Simulation summary

wurtzite aluminium nitride (P63mc), Tc dopant on an Al site (Tc(Al)), charge -2, spin 2, about Cs symmetry, nucleus: Tc with 4 N at 2.13 to 2.28 Å, part of the defect and with the most spin by DD-PBE0 on HSE06 geometries (remark: transition-metal guests' couplings missed their lab check; the orbital term is left out, and may be large) => ⁹⁹Tc Fermi-contact hyperfine constant -136 MHz, ⁹⁹Tc dipolar hyperfine constant b (A∥ = a + 2b) 26.5 MHz
rocksalt magnesium monoxide, Tc dopant on a Mg site (Tc(Mg)), charge +1, spin 1, about D4h symmetry, nucleus: Tc with 6 O at 2.05 to 2.12 Å, part of the defect and with the most spin by r2SCAN on HSE06 geometries (remark: transition-metal guests' couplings missed their lab check; the orbital term is left out, and may be large) => ⁹⁹Tc Fermi-contact hyperfine constant -363 MHz, ⁹⁹Tc dipolar hyperfine constant b (A∥ = a + 2b) 64.9 MHz